vdW-DF-cx gives a neutral interstitial H atom in NbV$_{2}$ (Fd$\bar{3}$m) (24-atom cell, Nb-rich) (remark: doubtful: it includes the strain energy of another functional's geometry) a formation enthalpy of -0.72 eV.
mBEEF gives a neutral Ca vacancy in SrCaPt (F-43m) (48-atom cell, from the pure elements) (remark: doubtful: it includes the strain energy of another functional's geometry) a formation enthalpy of 0.70 eV.